Computed values

With vdW-DF-cx, we obtain for rhombohedral FrKI$_2$ (space group R$\bar{3}$m, #166) a ΔH$_f$ of -1.74 eV per atom. With DFT (PBEsol), we obtain for monoclinic Mg$_3$PI$_3$ (space group Pm, #6) (remark: without LO-TO splitting) a maximum zone-center phonon frequency (no LO-TO splitting) of 414 cm-1.